Task: estimate the r2SCAN+rVV10 result for monoclinic Na3Ni10O20 in P2/m.
Answer: formation energy -1.18 eV per atom